Simulation summary

The (110) surface of SnPtO4 (space group I41md) (11.6 Å film) was studied in r²SCAN+rVV10, where its surface energy σ equals 2.02 J/m^2. the CuZnAs(110) surface (space group F-43m, cubic) (6.1 Å film) was studied in DFT (PBEsol), where its surface energy σ equals 0.93 J/m^2. Within SevenNet-l3i5 (machine-learned potential), the YBiO3(0001) surface (space group R-3, rhombohedral) (4.9 Å film) is found to have a surface energy σ of 1.18 J/m^2. Within DFT (LDA), the ordered Mg0.5Zn0.5S(010) surface (space group Pnma, orthorhombic) (9.1 Å film) (remark: doubtful: it includes the strain energy of another functional's geometry) is found to have a surface energy σ of 0.84 J/m^2. the LuCuAs2(100) surface (space group P4/nmm, tetragonal) (3.8 Å film) was studied in DFT (r2SCAN), where its surface energy σ equals 1.02 J/m^2. Within DFT (r2SCAN), the VMo(001) surface (space group P4/nmm, tetragonal) (12.2 Å film) (remark: doubtful: the cells may differ in a second way, such as a distortion that only some of them made, so their differences needn't come from the stated change) is found to have a surface energy σ of 3.53 J/m^2. Within DFT (LDA), the Ca2Hf3O8(100) surface (space group C2/m, monoclinic) (10.5 Å film) (remark: doubtful: it includes the strain energy of another functional's geometry) is found to have a surface energy σ of 0.84 J/m^2. The (100) surface of CaPdZn2Ge (space group Imm2) (6.2 Å film) was studied in PET-OMAD-S (machine-learned potential) (remark: doubtful: the cell's symmetry or starting geometry may have kept it from a lower structure), where its surface energy σ equals 1.04 J/m^2. the Ni2Si(010) surface (space group Pmmn, orthorhombic) (9.4 Å film) was studied in HSEsol (remark: doubtful: it includes the strain energy of another functional's geometry), where its surface energy σ equals 2.35 J/m^2. The (110) surface of TiWMoAl (space group F-43m) (8.8 Å film) was studied in PET-OMAD-S (machine-learned potential), where its surface energy σ equals 2.26 J/m^2. Within hybrid DFT (HSE06), the KTlAu2Te2(11-20) surface (space group P-3m1, trigonal) (7.0 Å film) (remark: doubtful: it includes the strain energy of another functional's geometry) is found to have a surface energy σ of 0.21 J/m^2. The (11-20) surface of Ti4AuAsN2 (space group P-6m2) (6.1 Å film) was studied in DFT (PBEsol), where its surface energy σ equals 2.01 J/m^2.